Computed values

crystal  space group  system  functional  result  experiment
Tl2YNpSe4  P2/m, monoclinic  Mössbauer signal from 237Np nuclei  r2SCAN+rVV10  Np Mössbauer isomer shift with respect to NpAl2 22 mm/s  -
LiTcO4·3H2O  P63mc, hexagonal  -  r2SCAN+rVV10 shifted to the HSE06 gap  E_onset (direct absorption, α = 1/μm) 5.10 eV; computed energy difference ΔE (absorption onset minus band gap) 0.04 eV; E_onset (direct absorption, α = 10/μm) 5.13 eV; 589 nm absorption coefficient due to k-conserving transitions 0.00 per μm; theoretical maximum power conversion efficiency of a 0.5 μm thick solar cell from direct absorption 0.0 %  -
Ba6RhPtAu2  R3, rhombohedral  -  r²SCAN  second-order elastic constant C11 35.6 GPa; second-order elastic constant C12 19.9 GPa; second-order elastic constant C13 19.7 GPa; second-order elastic constant C33 36.3 GPa; second-order elastic constant C44 11.7 GPa; second-order elastic constant C14 -0.6 GPa  -
BaAu6Si2  P4/mmm, tetragonal  -  r²SCAN  interband imaginary permittivity ε″ at 3 eV 11; interband imaginary permittivity ε″ at 5 eV 4.7  -
ScIr2Si  Cmcm, orthorhombic  -  r²SCAN  bulk modulus 217 GPa  -
V2Ni3B2  Cmmm  -  r²SCAN  reflectance at 450 nm 57 %; reflectance at 550 nm 57 %; reflectance at 633 nm 59 %; reflectance at 650 nm 59 %  -
C8H8N2O4S2  P21/c, monoclinic  -  HSE06  computed VBM–CBM gap 3.95 eV  -
Ba6Pt3Sb  P21/m, monoclinic  -  r²SCAN  average Bader charge of Ba 1.15 e; average Bader charge of Pt -1.70 e; average Bader charge of Sb -1.80 e  -
GdCo5  P6/mmm  -  r²SCAN  crystallographic density Dx 9.02 g/cc  density = 8.8 g/cm³ (CaCu5 type)
ScZr3  P63/mmc, hexagonal  -  r²SCAN  average imaginary part of the interband relative permittivity (800–2500 nm) 43  -
YbNi2Ge  P63/mmc, hexagonal  -  r²SCAN  computed VBM–CBM gap 0.00 eV  -
C10H18O6  P21/c, monoclinic  -  r2SCAN+rVV10  n(C 2p) per atom summed over filled states 2.7; DOS-weighted average of E − E_VBM over occupied C 2p states -4.90 eV; n(H 1s) per atom summed over filled states 0.6; DOS-weighted average of E − E_VBM over occupied H 1s states -5.36 eV; n(O 2p) per atom summed over filled states 4.8; DOS-weighted average of E − E_VBM over occupied O 2p states -3.90 eV  -
Y3Sc3IrGe2  Amm2, orthorhombic  -  r²SCAN  average Bader charge of Y 1.53 e; average Bader charge of Sc 1.35 e; average Bader charge of Ir -3.82 e; average Bader charge of Ge -2.41 e  -
Y2Ni4In3  Cmce, orthorhombic  -  r²SCAN  4d-projected local density of states at the Fermi level per eV per yttrium atom 0.52; 3d-projected local density of states at the Fermi level per eV per nickel atom 0.59; 5s-projected local density of states at the Fermi level per eV per indium atom 0.041; 5p-projected local density of states at the Fermi level per eV per indium atom 0.43  -
Zr3Mn8Al  P3m1, trigonal  -  r²SCAN  shortest Mn–Mn distance 2.51 Å; dNN(Mn–Al) 2.91 Å; dNN(Zr–Mn) 2.94 Å  -
Mn3O2(BO3)  Pbam, orthorhombic  -  HSE06  max abs(m) in Mn atomic spheres 4.22 μ_B  -
YFe2Al2C  P4/mmm, tetragonal  -  r²SCAN  largest spin magnetic moment in an atom-centered sphere 1.84 μ_B; min E(other magnetic orders) − min E(altermagnetic orders) -61 meV per magnetic atom  -
YbWN3  C2/c, monoclinic  -  r²SCAN  net magnetic moment μ 0.00 μB/atom  -
Rh2Sb  Fm-3m, cubic  -  r²SCAN  interband imaginary permittivity ε″ at 0.5 eV 15; interband imaginary permittivity ε″ at 0.75 eV 18; interband imaginary permittivity ε″ at 1 eV 17; interband imaginary permittivity ε″ at 1.25 eV 17; interband imaginary permittivity ε″ at 1.5 eV 20; interband imaginary permittivity ε″ at 2 eV 19  -
Zr2TaRu  Imm2  -  r²SCAN  E_form -0.26 eV/atom  -
FeRuP  Pnma, orthorhombic  -  r²SCAN  density of electronic states at εF 0.51 per eV per atom  -
Rb3CeU2O9  P3m1, trigonal  -  HSE06  computed minimum direct band gap 2.89 eV  -
Sr2NiAu3Sn4  P-4m2, tetragonal  -  r²SCAN  crystallographic density Dx 8.93 g/cc  -
Fr5CuO2Se  P4/mmm, tetragonal  -  r2SCAN+rVV10  average Bader charge of Fr 0.76 e; average Bader charge of Cu 0.34 e; average Bader charge of O -1.34 e; average Bader charge of Se -1.46 e  -
Al3CrO6  R3, rhombohedral  -  r2SCAN+U  formation energy relative to the convex hull 16 meV atom⁻¹; crystallographic density Dx 4.31 g/cc  -
AgPt2Te3  P-3m1, trigonal  -  r²SCAN  total DOS at the Fermi energy calculated with SOC 0.18 per eV per atom  -
Hf10VSnSb4  I422  121Sb Mössbauer spectrum  r²SCAN  Sb Mössbauer isomer shift with respect to InSb 2.38 mm/s; Sb quadrupole coupling constant -6.13 mm/s; principal EFG component Vzz at the Sb site 14.0 ×10²¹ V/m²; ηQ(Sb) 0.67  -
C17H18N2O  P21, monoclinic  -  r2SCAN + spin-orbit coupling  energy separation of the spin-split valence bands 0.00 meV; conduction-band spin splitting Δc 0.00 meV  -
La3Ru4Ge4  I-43m  -  r²SCAN  magnitude of CQ(Ru) 22.7 MHz; maximum ruthenium nuclear quadrupole resonance (NQR) frequency 6.80 MHz; principal EFG component Vzz at the Ge site -9.65 ×10²¹ V/m²; ηQ(Ge) 0.00; magnitude of CQ(Ge) 45.7 MHz; maximum germanium nuclear quadrupole resonance (NQR) frequency 7.62 MHz  -
Ag4Zn7Ga  P-3m1, trigonal  -  r²SCAN  avg. Bader vol. (Ag) 17.1 Å³; avg. Bader vol. (Zn) 14.4 Å³; avg. Bader vol. (Ga) 16.5 Å³  -
InSn2Se3  I4/mmm, tetragonal  -  r2SCAN+rVV10  reflectance at 450 nm 59 %; reflectance at 550 nm 55 %; reflectance at 633 nm 53 %; reflectance at 650 nm 53 %  -
NbSn2  Fddd  -  r²SCAN  n(Nb 4d) per atom summed over filled states 4.5; centroid of the occupied Nb 4d PDOS (EF = 0) -2.09 eV; n(Sn 5s) per atom summed over filled states 1.4; centroid of the occupied Sn 5s PDOS (EF = 0) -7.21 eV; n(Sn 5p) per atom summed over filled states 2.5; centroid of the occupied Sn 5p PDOS (EF = 0) -2.87 eV  -